Simulation summary

At the DFT-LDA level, a (010)-oriented Mo$_2$Si$_3$C$_5$ surface (space group #44) (15.3-Å-thick slab) (remark: doubtful: it includes the strain energy of another functional's geometry) shows a surface energy of 1.77 J/m².

At the PET-OMat-S (machine-learned potential) level, a neutral Zr vacancy (site 1 of 2) in Zr3Pd4Sb4 (space group I-42m) (33-atom cell, from the pure elements) shows a formation energy of 3.00 eV.

At the DFT-LDA level, the neutral Sb vacancy (V$_\text{Sb}$) (site 1 of 3) in In$_2$PSb (space group #156) (36-site supercell, all Δμ = 0 relative to the elemental phases) (remark: doubtful: it includes the strain energy of another functional's geometry) shows a formation energy of 2.11 eV.

According to MACE-MPA-0 (machine-learned potential), LuZrCoNiAl (space group Pmm2) has a shear modulus (Hill average) of 36.63 GPa, a Young's modulus (Hill average) of 99.14 GPa, a highest zone-centre vibration of the computed cell of 330.5 cm⁻¹, a Poisson's ratio (Hill average) of 0.353, a longitudinal speed of sound in a polycrystal of 4.464 km/s and a transverse speed of sound in a polycrystal of 2.125 km/s.

According to DFT (PBEsol), TaRuCu (space group I4mm) has a density of states within about 0.4 eV of the Fermi level of 0.594 states/eV per atom.

At the vdW-DF level, a (10$\bar{1}$0)-oriented LaScPd$_2$Ga$_2$ surface (space group #164) (3.8-Å-thick slab) (remark: doubtful) shows a work function of 3.95 eV.

According to r2SCAN meta-GGA, V$_6$RhCu (space group #200) has a density of states within about 0.4 eV of the Fermi level of 0.997 states/eV per atom.

According to r2SCAN+rVV10, a (100)-oriented V$_3$Mo surface (space group #71) (9.0-Å-thick slab) has a density of states within about 0.2 eV of the Fermi level of 1.385 states/eV per atom.

According to r2SCAN meta-GGA, the (100) surface of YTiNbIr2 (space group I-4m2) (6.5 Å film) has a density of states within about 0.2 eV of the Fermi level of 1.006 states/eV per atom.

According to MACE-MPA-0 (machine-learned potential), LaB$_7$C (space group #187) has a formation energy of 0.29 eV per atom.

According to optB88-vdW, Pb$_8$S$_5$Se$_3$ (space group #25) has a calculated widest gap near the Fermi level of 0.403 eV and a calculated gap between filled and empty levels of 0.403 eV.

At the r2SCAN+rVV10 level, the (11-20) surface of La2NiCuGe2 (space group P-6m2) (4.2 Å film) shows a work function of 3.76 eV.

According to DFT-LDA, L12 Fe$_3$Ge (remark: doubtful) has a spin polarisation near the Fermi level of -54.10 %.

According to DFT (PBEsol), a neutral Al-on-Na antisite defect (Al$_\text{Na}$) in NaAlP$_2$S$_6$ (space group #43) (40-site supercell, all Δμ = 0 relative to the elemental phases) has a formation energy of 2.90 eV.

At the rev-vdW-DF2 level, HfZrCl$_8$ (space group #3) shows a formation energy of -1.99 eV per atom.

At the DFT (PBEsol) level, HfNbTi$_2$O$_8$ (space group #65) shows a volume of 11.2 Å³ per atom.